DFT results

Calculations on EuCd2As2 in P-3m1 with GGA-PBEsol yield a cell volume per atom of 24 Å^3/atom.